Relaxed structures from a DFT study of Ga on Hf's site next to Sr on Hf's site in HfZrO4 (Pc); polar orthorhombic phase, Hf and Zr in alternate (001) planes

They can include metastable forms, forms that only their symmetry keeps from distorting, and reference structures, such as a clean host or a free molecule. Many lattices were held, and may come from another functional. Learned potentials proposed many of the starting structures, and made any amorphous part.

A supercell with the defect (1 Ga, 22 Hf, 96 O, 1 Sr and 24 Zr atoms, charge -3), relaxed in r2SCAN:
144
Lattice="-5.2731 -10.1022 5.0861 -5.25 5.0511 -10.1482 5.2808 -5.0511 -10.1641" pbc="T T T"
Zr -0.113 -1.159 -17.816
O -1.254 -4.733 -16.564
O -1.365 0.209 -16.523
O -0.664 -2.14 -15.9
Sr -2.561 -6.373 -15.223
Hf 0.177 -3.902 -15.242
Hf -2.412 -1.162 -15.234
O -3.801 -0.165 -13.967
O -1.182 0.2 -13.974
O -3.978 -5.114 -13.858
O -1.141 -4.794 -13.875
O 0.724 -2.874 -13.414
O -4.548 -2.798 -13.424
O -1.934 -2.143 -13.401
O -4.518 -7.871 -13.349
O -1.868 -7.262 -13.071
Zr -2.781 -8.964 -12.667
Zr -5.416 -6.163 -12.68
Zr -0.147 -6.235 -12.669
Zr -2.765 -3.875 -12.693
Zr 2.5 -3.892 -12.705
Zr -0.138 -1.197 -12.71
Zr -2.772 1.198 -12.668
O 3.828 -4.954 -11.5
O -4.018 -10.305 -11.403
O -1.38 -9.909 -11.386
O -4.013 -5.259 -11.357
O 1.231 -5.231 -11.404
O -1.398 -4.849 -11.365
O -4.031 -0.223 -11.407
O -1.388 0.167 -11.423
O -3.336 -2.862 -10.862
O 1.921 -2.868 -10.867
O -0.707 -2.195 -10.862
O -3.317 -7.96 -10.767
O -5.957 -7.232 -10.841
O -5.975 -2.201 -10.843
O -0.64 -7.194 -10.718
O -3.273 2.053 -10.74
Hf 2.843 -6.211 -10.181
Hf 0.185 -3.883 -10.16
Hf -2.451 -1.173 -10.161
Hf -2.443 -11.291 -10.143
Hf -5.072 -8.924 -10.143
Hf 0.212 -8.928 -10.129
Hf -2.428 -6.246 -10.144
Hf -5.062 -3.876 -10.125
Hf -5.073 1.148 -10.138
O 4.094 -4.771 -8.973
O -3.824 -10.297 -8.886
O -1.184 -9.913 -8.869
O -3.809 -5.258 -8.864
O 1.458 -5.228 -8.898
O -6.445 -4.897 -8.897
O -1.182 -4.856 -8.868
O -3.835 -0.217 -8.878
O -6.477 0.168 -8.909
O -1.211 0.194 -8.906
O -4.527 -2.894 -8.354
O -1.943 -12.265 -8.325
O -4.58 -7.956 -8.303
O 0.732 -7.912 -8.345
O -7.198 -7.23 -8.349
O -1.938 -7.205 -8.286
O 3.345 -7.166 -8.332
O 0.708 -2.883 -8.346
O -7.22 -2.197 -8.297
O -1.919 -2.169 -8.347
O -4.585 2.14 -8.305
Zr -0.156 -11.31 -7.589
Zr -2.782 -8.923 -7.608
Zr 2.509 -8.919 -7.589
Zr -5.411 -6.228 -7.608
Zr -0.126 -6.23 -7.624
Zr -8.136 -3.948 -7.56
Zr -2.759 -3.872 -7.609
Zr 2.501 -3.853 -7.636
Zr -5.429 -1.197 -7.589
Zr -0.145 -1.178 -7.634
Zr -2.791 1.178 -7.62
O -9.084 -5.657 -6.515
O 1.101 -10.143 -6.422
O -1.378 0.19 -6.362
O -4.052 -10.296 -6.335
O -1.46 -9.927 -6.321
O -3.994 -5.273 -6.328
O 1.252 -5.234 -6.341
O -6.604 -4.872 -6.329
O -1.367 -4.854 -6.328
O -3.982 -0.224 -6.321
O -5.838 -2.287 -5.887
O -3.349 -7.921 -5.762
O 1.933 -7.888 -5.77
O -5.99 -7.261 -5.796
O -0.717 -7.229 -5.798
O -8.883 -3.278 -5.832
O -3.27 -2.909 -5.772
O 1.931 -2.858 -5.794
O -0.682 -2.18 -5.797
O -3.338 2.177 -5.776
O -0.727 -12.275 -5.714
Hf -2.469 -11.284 -5.074
Hf -5.099 -8.937 -5.089
Hf 0.159 -8.906 -5.063
Hf -7.736 -6.221 -5.084
Hf -2.439 -6.221 -5.084
Hf -5.056 -3.903 -5.084
Hf 0.198 -3.871 -5.072
Hf -2.441 -1.177 -5.087
Ga 0.11 -13.765 -4.827
O -1.211 0.202 -3.854
O -3.873 -10.298 -3.823
O -1.275 -9.863 -3.818
O -9.137 -5.268 -3.82
O -3.827 -5.267 -3.797
O -6.478 -4.859 -3.804
O -1.199 -4.864 -3.822
O -3.826 -0.204 -3.809
O -4.594 -7.942 -3.263
O -1.948 -7.21 -3.265
O -4.56 -2.891 -3.268
O -1.933 -2.197 -3.295
O -1.948 -12.227 -3.228
O -7.212 -7.21 -3.208
O 0.691 -2.906 -3.244
Zr -2.806 -8.913 -2.558
Zr -5.426 -6.231 -2.524
Zr -0.161 -6.218 -2.534
Zr -2.789 -3.867 -2.538
Zr -0.162 -1.171 -2.526
O -4.023 -10.298 -1.289
O -1.406 -9.89 -1.259
O -1.422 -4.876 -1.257
O -4.044 -5.242 -1.243
O -3.365 -7.904 -0.743
O -5.994 -7.238 -0.702
O -3.344 -2.85 -0.726
O -0.717 -2.231 -0.695
Hf -2.444 -11.27 -0.006
Hf -5.089 -8.937 -0.027
Hf -2.464 -6.241 0.024
O -3.868 -10.274 1.193
O -3.829 -5.235 1.27
O -4.594 -7.916 1.756
